Within DFT (LDA), PbSnSeTe [Pmn21, #31] is found to have a volume of 28.8 Å³/atom.